First-principles data

Ru (0001), bare, reaction Ru(dmbd)(CO)3 → Ru(dmbd)(CO)2* + CO* (Ru(dmbd)(CO)3 = tricarbonyl(2,3-dimethylbutadiene)ruthenium) at a full inhibitor layer of pyridine (bound by pyridine → pyridine*; 2.5 per nm²), 1.57 nm² slab cell, gas phase at 10 Pa by transition-state theory on optB88-vdW//r2SCAN+rVV10 (remark: not checked against measurements; from a constrained structure, not a true saddle; other bonds change too; the inhibitors move aside, over an unknown barrier; the rate leaves out the wait in a deeper state, so may be far too fast; the top may be a constrained point on the way into the layer; with estimated vibrations) → log10 of the first-order rate constant for reaction of the adsorbed species, in s⁻¹, at 250 °C -2.0
amorphous Al2O3 with 7.2 OH per nm², reaction O-[C4H12NSi]* + AlMe2(OiPr) → O-AlMe(OiPr)* + [C4H12NSi]Me (AlMe2(OiPr) = isopropoxodimethylaluminium) at a full inhibitor layer of bis(dimethylamino)dimethylsilane (bound by SiMe2(NMe2)2 + H* → SiC4H12N* + C2H7N; 1.8 per nm²), 1.11 nm² cell, gas at 10 Pa by transition-state theory on HSE06-D3(BJ)//r2SCAN+rVV10 (remark: not checked against measurements; one patch of a glass that a learned potential made; the slab has a lower form; with estimated vibrations) → log10 of the first-order rate constant for reaction of the adsorbed species, in s⁻¹, at 250 °C -12.9
bare W(110), reaction Ru(tmm)(CO)3 → C7H5O3Ru* + H* (by C-H scission; Ru(tmm)(CO)3 = tricarbonyl(trimethylenemethane)ruthenium) at a full inhibitor layer of acetic acid (bound by AcOH → C2H3O2* + ½ H2; 7.4 per nm²), 1.48 nm² cell, gas at 10 Pa by transition-state theory on optB88-vdW//r2SCAN+rVV10 (remark: not checked against measurements; from a constrained structure, not a true saddle; the inhibitors move aside, over an unknown barrier; with estimated vibrations) → log10 of the first-order rate constant for reaction of the adsorbed species, in s⁻¹, at 250 °C -38.4
a-SiO2 slab with 4.1 surface OH per nm², reaction O-[C2H6ClSi]* + Ru(EtCp)2 → O-Ru(EtCp)* + [C2H6ClSi]EtCp (Ru(EtCp)2 = bis(ethylcyclopentadienyl)ruthenium) at a full inhibitor layer of dichlorodimethylsilane (bound by SiMe2Cl2 + H* → SiC2H6Cl* + HCl; 2.8 per nm²), less one molecule per cell,, 1.45 nm² slab cell, gas phase at 10 Pa by transition-state theory on optB88-vdW//r2SCAN+rVV10 (remark: not checked against measurements; from a constrained structure, not a true saddle; one patch of a glass that a learned potential made; the slab has a lower form; with estimated vibrations) → log10 of the first-order rate constant for reaction of the adsorbed species, in s⁻¹, at 250 °C -17.7
amorphous Si3N4 with surface densities of 4.3 NH2 and 4.3 NH per nm², reaction N-H* + Ru(chd)(CO)3 → N-Ru(CO)3(chd·H)* (Ru(chd)(CO)3 = tricarbonyl(1,3-cyclohexadiene)ruthenium), 1.16 nm² slab cell, gas phase at 10 Pa by transition-state theory on rev-vdW-DF2//r2SCAN+rVV10 (remark: this method missed its lab check on sticking probabilities; a lower path may exist; its edge-sharing tetrahedra may be unusually reactive; one patch of a glass that a learned potential made; the slab has a lower form; with estimated vibrations) → log10 of the first-order rate constant for reaction of the adsorbed species, in s⁻¹, at 250 °C -8.1
a-HfO2 slab with 6.7 surface OH per nm², reaction O-H* + HfCp(NMe2)3 → O-Hf(C5H5)(NMe2)2* + HNMe2 (HfCp(NMe2)3 = (cyclopentadienyl)tris(dimethylamido)hafnium) at a full inhibitor layer of HCOOH (bound by HCOOH + OH* → CHO2* + H2O; 6.7 per nm²), less one molecule per cell,, 1.19 nm² slab cell, gas phase at 10 Pa by transition-state theory on rev-vdW-DF2//r2SCAN+rVV10 (remark: not checked against measurements; a lower path may exist; a surface atom is drawn up, over an unknown barrier; from a constrained structure, not a true saddle; one patch of a glass that a learned potential made; other bonds change too; the top may be a constrained point on the way into the layer; with estimated vibrations) → log10 of the first-order rate constant for reaction of the adsorbed species, in s⁻¹, at 250 °C -11.8
silicon (100) surface, 2×1 dimer reconstruction, with one hydrogen atom on each dimer atom, reaction Ru(tmm)(CO)3 → Ru(tmm)(CO)2* + CO (Ru(tmm)(CO)3 = tricarbonyl(trimethylenemethane)ruthenium) at a full inhibitor layer of butylphosphonic acid (bound by BuPO3H2 + H* → PC4H10O3* + H2; 5.1 per nm²), less one molecule per cell,, 1.18 nm² slab cell, gas phase at 10 Pa by transition-state theory on rev-vdW-DF2//r2SCAN+rVV10 (remark: not checked against measurements; from a constrained structure, not a true saddle; with estimated vibrations) → log10 of the first-order rate constant for reaction of the adsorbed species, in s⁻¹, at 250 °C -45.6